DFT results

| compound | space group | system | functional | remark | static dielectric constant κ | lab value |
|---|---|---|---|---|---|---|
| Zn<sub>3</sub>S<sub>2</sub>Se | P3m1, #156 | - | GGA-PBEsol | - | 9.3 | - |
| SiO2 | P6222 | - | GGA-PBEsol | - | 4.5 | SiO2 (amorphous, silica glass): static permittivity = 3.8 (298 K) |
| tetragonal BiOI | - | - | PBE+D3(BJ) | - | 43.6 | - |
| cubic perovskite CsCdF3 | Pm-3m | +2.4% shear strain between [001] and [110] | GGA-PBE | - | 10.0 | - |
| K<sub>4</sub>ZnP<sub>2</sub> | R-3m, #166 | (0001) biaxial strain, ε = +4.5% | GGA-PBEsol | doubtful | 9.8 | - |
| rock-salt CsCl | Fm-3m | - | GGA-PBEsol | - | 6.0 | CsCl (phase not stated): static permittivity = 7.2 (single crystal, low frequency) |
| Sn<sub>3</sub>SiO<sub>8</sub> | Cmmm, #65 | +3% [001] uniaxial strain | GGA-PBE | doubtful | 14.6 | - |
| GaAlN2 | R3m | - | GGA-PBEsol | - | 9.3 | - |